rhombohedral Cu1 La2 Ni1 O6 (R-3, rhombohedral), (11-20)-oriented surface, 8.2 Å thick film by r²SCAN -> computed VBM–CBM gap 0.00 eV
cubic Co1 Ge1 Mn2 (F-43m, cubic), hafnium-for-cobalt substitution, 1/8 substitution by PBEsol (remark: doubtful) -> density of states within about 0.4 eV of the Fermi energy 0.836 states/eV per atom, maximum local spin moment 2.657 μ_B
Ga3Al5P8 (Amm2) by PBEsol -> computed largest gap near E$_F$ 1.439 eV, computed gap between the highest occupied and lowest unoccupied levels 1.439 eV
cubic Li1 Nb1 Os1 Sn1 (F-43m, cubic), (110)-oriented surface, 8.9 Å thick film by r²SCAN -> average nearest-neighbor distance 2.637 Å, slab thickness between the outermost nuclei 8.457 Å, smallest interatomic separation 2.575 Å
rhombohedral Cd5 Mg1 S2 Se4 (R3, rhombohedral) by r²SCAN+D3(BJ) -> computed largest gap near E$_F$ 1.558 eV, computed gap between the highest occupied and lowest unoccupied levels 1.558 eV
Cu2In (Cmcm) by r²SCAN -> lattice parameter a 8.839 Å, lattice constant b 4.740 Å, cell length c 4.293 Å
hexagonal Al3 Ge2 Mg3 Pt1 (P-62m, hexagonal), lead-for-germanium substitution, 1/6 substitution by LDA -> density of states within about 0.4 eV of the Fermi energy 0.225 states/eV per atom
orthorhombic Al6 Cu2 Ru1 W1 (Amm2, orthorhombic), (010)-oriented surface, 8.5 Å thick film by HISS+SOC (remark: doubtful: it includes the strain energy of another functional's geometry) -> E$_{surf}$ 1.49 J m-2